DFT results

IrRuBaB2 (#119) was studied in r²SCAN, where its states at the Fermi level per eV per atom of its element (Ba 5d) equals 0.79, its states at the Fermi level per eV per atom of its element (Ru 4d) equals 0.69, its states at the Fermi level per eV per atom of its element (Ir 5d) equals 0.34 and its states at the Fermi level per eV per atom of its element (B 2p) equals 0.30.

Ce2SnH2 (I4/mmm) was studied in r²SCAN, where its states at the Fermi level per eV per atom of its element (Ce 5d) equals 0.15, its states at the Fermi level per eV per atom of its element (Ce 4f) equals 0.30, its states at the Fermi level per eV per atom of its element (Sn 5s) equals 0.005, its states at the Fermi level per eV per atom of its element (Sn 5p) equals 0.18 and its states at the Fermi level per eV per atom of its element (H 1s) equals 0.005.

Within r2SCAN+rVV10, K3PaTi2Te6 (C2/m) is found to have a states at the Fermi level per eV per atom of its element (Pa 6d) of 0.075, a states at the Fermi level per eV per atom of its element (Pa 5f) of 0.73, a states at the Fermi level per eV per atom of its element (Ti 3d) of 0.77, a states at the Fermi level per eV per atom of its element (Te 5s) of 0.001 and a states at the Fermi level per eV per atom of its element (Te 5p) of 0.043.

Y4ZnC2S (P-6m2) was studied in r²SCAN, where its states at the Fermi level per eV per atom of its element (Y 4d) equals 0.19, its states at the Fermi level per eV per atom of its element (Zn 3d) equals 0.004, its states at the Fermi level per eV per atom of its element (C 2p) equals 0.021 and its states at the Fermi level per eV per atom of its element (S 3p) equals 0.005.